Computed values

compound & space group & method & net moment [μB/atom] \\
\hline
ScAgC & C2/m & r2SCAN meta-GGA & 0.00 \\